TPSS gives SiGe (P-3m1) (ε_biax = -0.75% in the (0001) plane) (remark: doubtful: the gap is so narrow that the bands may be crossed or inverted) a calculated electronic band gap of 0.1 eV. As measured, Si0.5Ge0.5 (alloy, amorphous) has an optical gap of 1.45 eV (film, hydrogenated a-Si,Ge:H, about 50 at.% Ge, glow discharge, Tauc plot).
DFT-HSE06 gives AuLaO2 (P21/m) a calculated electronic band gap of 3.8 eV.